{"compound": "Mo", "space_group": "Im3̄m, cubic", "system": "pair of substitutional chlorine atoms on the Mo sublattice, 108-site supercell, 2.78 Å apart, on lattice sites 2.73 Å apart, sharing no host neighbours", "method": "r²SCAN", "Cl displacement from the ideal lattice site (larger of 2 distinct values) [angstrom]": 0.75}